formula & case & functional & remark & result \\
\hline
a-InGaZnO$_{4}$ at a low density of 5.24 g/cm³ & Zn atom (bonded to 3 O and 1 H; to 4 O without the defect; 1.72 Å from the defect) at an O vacancy holding one H (charge -1; as H on metal; the missing O was bonded to 1 In, 1 Ga and 1 Zn; nearest metals Ga at 1.7 Å, Zn at 1.9 Å, Zn at 2.9 Å, In at 3.2 Å and In at 3.6 Å) & r2SCAN meta-GGA & not checked against measurements; a learned potential made the glass; it may ionize in a larger cell; metals trap two of the electrons, and in HSE06 such forms are almost never as stable as charge +1; without the cell's charged background, about 0.2 eV higher per unit of positive charge; with the core hole its sign may differ & initial-state ΔBE(Zn 1s) vs. the Zn mean in the defect-free film 0.53 eV; change in the atom's initial-state Zn 1s binding energy on introducing the defect 0.76 eV \\
SiMe3(NMe2) adsorbed on fluorinated monoclinic ZrO2(-111), with 18.0 F per nm² & molecular adsorption, coverage 0.75 nm⁻² & r2SCAN+rVV10 & the surface is metastable, as it has a lower form; a bond of the surface opens & net Bader charge of the adsorbate 0.20 e; vacuum-level change caused by the adsorbate -1.35 eV \\
the gas-phase dissociative electron attachment e⁻ + AlCl(NiPr2) → Al(NiPr2) + Cl⁻ & - & PBE0-D3(BJ)//ωB97X-D3(BJ) & not checked against measurements & 0 K thermochemical limit for the reaction -0.12 eV \\
In$_{2}$O$_{3}$ (Ia-3) doped on In sites at an atomic ratio W/(W + In) = 6.25% (1.9×10²¹ cm⁻³) & neutral dopant in a periodic supercell, site coordinated by 6 O, undoped r2SCAN lattice parameters, site symmetry 2, without SOC & r2SCAN meta-GGA & the same calculation in HSE06 missed its lab check; another form is close in energy, and other methods may prefer it & theoretical doping-induced change in the separation of the host-like conduction and valence band edges 0.163 eV \\
gas-phase ion-pair formation e⁻ + ZnCl(NEtMe) → Zn(NEtMe)⁺ + Cl⁻ + e⁻ & - & r2SCAN-D4//ωB97X-D3(BJ) & not checked against measurements & 0 K thermochemical limit for the reaction 8.07 eV \\
hydrogenated amorphous silicon carbon nitride (SiCN:H) with 39 at.% H (model composition Si$_{36}$N$_{22}$C$_{28}$H$_{54}$) & reaction Si-H + NH3 → Si-NH2 + H2 of one molecule with one Si-H bond, at one 1.5 Å bond picked for a low transition state, with the attacked Si bonded to 2 H, 1 N and 1 C, and the leaving H to 1 Si, in the product & r2SCAN+rVV10 & the glass is a bond-switching model & net Bader charge of the silicon atom under attack 2.91 e; Bader effective charge of the N atom originating from the molecule -1.58 e \\
a-InGaZnO (In:Ga:Zn = 1:1:4) & In atom (with a share of the trapped electrons; neighbours O at 2.17, 2.17 and 2.43 Å; nearest metal Zn at 2.70 Å; 1.08 Å from the defect) at an O vacancy (charge 0; the missing O was bonded to 1 In, 1 Ga and 1 Zn; nearest metals In at 1.1 Å, Zn at 1.8 Å, Ga at 2.9 Å, Zn at 3.1 Å and Zn at 3.3 Å) & r2SCAN meta-GGA & not checked against measurements; a learned potential made the glass; with the core hole its sign may differ & initial-state ΔBE(In 1s) vs. the In mean in the defect-free film 0.77 eV; change in the atom's initial-state In 1s binding energy on introducing the defect 0.64 eV \\
Ge(001)-2x1:H & reaction BCl3(g) + H* → BCl2* + HCl(g) (exchange with a surface group; the two bonds swap partners) at a surface Ge atom, 2.56 nm² slab cell & r2SCAN+rVV10 & - & ZPE correction to the activation barrier, relative to the adsorbed state -0.07 eV; ΔZPE of the transition state relative to the separated reactants -0.06 eV; zero-point correction to E$_{ads}$ before reaction 0.01 eV; zero-point vibrational energy (ZPVE) correction to the reaction energy between separated reactants and separated products -0.04 eV \\